Calculated properties

- AlH$_{2}$Cl* on Al/Rh-terminated RhAl(110): rev-vdW-DF2 minimum adsorbate–surface Al–Rh distance 2.41 Å, d$_{min}$(Al_ads-Al_surf) 2.94 Å, minimum adsorbate–surface H–Rh distance 1.65 Å, internal Al-Cl bond length of the adsorbate 2.10 Å, internal Al-H bond length of the adsorbate 2.03 Å
- HfO$_{2}$ in the tetragonal P42/nmc phase with 3.12% lanthanum and 3.12% niobium substitution on the cation sublattice, stress-free, one quasi-random Hf30LaNbO64 cell: DFT-HSE06 (remark: the same calculation in r2SCAN+rVV10 missed its lab check; the tetragonal cell is distorted, and is tetragonal only on average) one third of the trace of the static dielectric tensor at fixed strain 28.3, smallest principal value of ε$_{r}$^S (static) 18.2, intermediate principal low-frequency dielectric constant at constant strain, ionic plus electronic 32.5, largest principal static relative permittivity ε^S 34.2
- Ta$_{4}$N$_{3}$ in #139, migration of the $\mathrm{Ru_{Ta}}$–$\mathrm{Vac_{Ta}}$ pair, an ordered alloy: PBEsol on r²SCAN geometries (remark: not checked against measurements) impurity–vacancy binding energy (positive if attractive) -0.11 eV
- loss of one F atom from adsorbed CF$_{3}$C(O)O to the Cu(111) surface, leaving CF$_{2}$C(O)O* and F*: harmonic transition-state theory on rev-vdW-DF2 (remark: this method missed its lab check on barriers) log10 k$_{f}$(200 °C) in s⁻¹ -0.6, log10 k$_{f}$(300 °C) in s⁻¹ 1.8, log10 k$_{f}$(400 °C) in s⁻¹ 3.5, log10 of the backward rate constant in site⁻¹ s⁻¹ at 300 °C and unit coverages 8.2
- freestanding (100)-oriented monoclinic HfO$_{2}$ (P21/c) thin film with a thickness of 7 cation layers, bare: HSE06 on r²SCAN+rVV10 geometries (remark: not checked against measurements; the k-mesh can miss a band edge) surface ionization potential on the side where the vacuum level lies higher 8.25 eV, IP (surface with the lower vacuum level) 7.99 eV, higher-vacuum-level-side electron affinity 2.98 eV, electron affinity (E$_{vac}$ − E$_{C}$), lower-E$_{vac}$ surface 2.72 eV, calculated band-gap energy (counting any surface states) 5.27 eV
- breaking of the Si-N bond by HF$_{2}$⁻(aq) in SiN_x modeled as the cluster Si(OH)$_{3}$-NH$_{2}$, 3 further explicit waters, etchant at 1 mol/L, associative path: ωB97M-V/SMD//B3LYP-D4 (remark: this method missed its lab check; the change with temperature is unreliable; ωB97M-V's Si-N barriers are far below those from measured etch rates) Gibbs free energy of activation ΔG‡ at 80 °C for the greatest climb from the reactants or any previously reached minimum 42.2 kJ mol⁻¹, log10 of the per-bond transition state theory rate in s⁻¹ at 80 °C in 1 M etchant 6.6
- the gas-phase ion-pair formation e⁻ + TaF5(SMe2) → TaF5⁻ + Me2S⁺ + e⁻: B2GP-PLYP-D3(BJ)//ωB97X-D3(BJ) (remark: not checked against measurements) minimum energy thermochemically required for the reaction at 0 K 8.50 eV
- gas-phase DEA channel WCl$_{3}$(NH$_{2}$) + e⁻ → WCl$_{3}$ + NH$_{2}$⁻: ωB97M-V//ωB97X-D3(BJ) (remark: not checked against measurements) minimum energy thermochemically required for the reaction at 0 K 2.93 eV
- an isolated pair of neutral Si and Sb atoms, lowest electronic state found, head-on collision, by centre-of-mass energy: scalar-relativistic LDA (remark: not checked against measurements) minimum internuclear distance at a collision energy of 1000 eV 0.552 Å
- beta-Si$_{3}$N$_{4}$, substitutional manganese on the silicon site (MnSi), charge -1, spin 2, about Cs symmetry, nucleus: N with 2 Si at 1.69 Å and 1 Mn at 1.89 Å, 1.89 Å from the atom with the most spin: DD-PBE0 on HSE06 geometries isotropic part of the nitrogen-14 hyperfine tensor -0.71 MHz, nitrogen-14 anisotropic hyperfine parameter (A∥ − a)/2 0.97 MHz, C$_{Q}$(¹⁴N) -1.81 MHz, site spin magnetisation (Voronoi-cell integration) 0.051 electrons
- non-crystalline In–Ga–Zn oxide with [In]:[Ga]:[Zn] = 1:3:2, Ga atom (bonded to 4 O; 3.94 Å from the defect) at interstitial H (charge -1; as a hydroxyl; nearest metals Zn at 2.2 Å, Ga at 2.5 Å, Ga at 2.7 Å, In at 2.8 Å and Ga at 3.0 Å): DFT-r2SCAN (remark: not checked against measurements; a learned potential made the glass; it may ionize in a larger cell; metals trap two of the electrons, and in HSE06 such forms are almost never as stable as charge +1; includes a lasting rearrangement of the glass; without the cell's charged background, about 0.2 eV higher per unit of positive charge; with the core hole its sign may differ) ΔE$_{B}$(Ga 1s, initial state) with respect to the pristine-film Ga average 0.19 eV, initial-state Ga 1s core-level binding energy shift relative to the same atom in the defect-free structure -0.02 eV
- formation of the I⁺/CN⁻ ion pair in electron collisions with free ICN molecules, parent molecule: cyanogen iodide: PBE0-D3(BJ)//ωB97X-D3(BJ) (remark: not checked against measurements) minimum energy thermochemically required for the reaction at 0 K 9.96 eV
- gas-phase fragmentation of InF$_{2}$Cl⁺ to Cl⁺ and neutral InF$_{2}$: ωB97M-V//ωB97X-D3(BJ) (remark: not checked against measurements) dissociation energy D_0 4.87 eV
- non-crystalline In–Ga–Zn oxide with [In]:[Ga]:[Zn] = 2:2:1, O atom (bonded to 1 In and 2 Ga; 3.73 Å from the defect) at interstitial H (charge -1; as a hydroxyl; nearest metals In at 2.6 Å, Ga at 2.7 Å, In at 2.8 Å, In at 2.9 Å and In at 2.9 Å): DFT-r2SCAN (remark: not checked against measurements; a learned potential made the glass; the structure isn't a minimum in HSE06; metals trap two of the electrons, and in HSE06 such forms are almost never as stable as charge +1; includes a lasting rearrangement of the glass; without the cell's charged background, about 0.2 eV higher per unit of positive charge; with the core hole its sign may differ) ΔE$_{B}$(O 1s, initial state) with respect to the pristine-film O average 0.08 eV, initial-state O 1s core-level binding energy shift relative to the same atom in the defect-free structure 0.02 eV
- aqueous cleavage of the Sn-O bond of Sn(OH)3-OZn(OH)(H2O)2 (a cluster model of an oxide of In, Ga, Zn or Sn, such as IGZO or ITO) by HCl, 3 further explicit waters, etchant at 1 mol/L, its parts already together, a path on which the metal first binds the new group: LC-ωPBE-D3(BJ)/SMD//B3LYP-D4 (remark: this method missed its lab check; includes the metal's uptake of water; the metal may hold too few waters; forms with a further bridge, which can be much lower, were left out) ΔG$_{RC}$ relative to isolated reactants (T = 25 °C) -131.1 kJ mol⁻¹, Gibbs free energy of the first transition state (Sn-Cl bond formation) relative to the separated reactants at 25 °C -100.1 kJ mol⁻¹, G$_{rel}$ of the intermediate after coordination of a new non-water ligand to the metal and before bond cleavage (25 °C, reference: separated reactants) -147.2 kJ mol⁻¹, Gibbs free energy of TS2 (Sn–O bond cleavage) relative to the separated reactants at 25 °C -83.0 kJ mol⁻¹, ΔG(separated reactants → product complex) at 25 °C -113.1 kJ mol⁻¹
- RuCp2 adsorbed on bare Ti(0001), coverage 0.84 per nm², intact: r²SCAN+rVV10 (remark: partly dissociated, with a bond stretched by over 18%; may include a change of the slab's magnetic state; the slab's magnetism is unchecked; the slab's magnetism is probably much exaggerated; at best metastable, as a reacted form is lower in r2SCAN+rVV10) shortest Ru-Ti bond length between adsorbate and surface 2.52 Å, shortest C-Ti bond length between adsorbate and surface 2.10 Å, shortest H-Ti bond length between adsorbate and surface 2.01 Å, largest Δr(Ru–C) upon adsorption 1.060 Å, largest change in C-C bond length on adsorption 0.155 Å, largest Δr(C–H) upon adsorption 0.073 Å